Simulation summary

compound; system; method; remark; 0 K bond dissociation energy [eV]
gas-phase dissociation AuMe(CNMe) → Au(CNMe) + CH3; CNMe: methyl isocyanide; r2SCAN-D4//ωB97X-D3(BJ); not checked against measurements; 3.34
the gas-phase dissociation LuH2 → LuH + H; -; CCSD(T)//ωB97X-D3(BJ); not checked against measurements; 2.16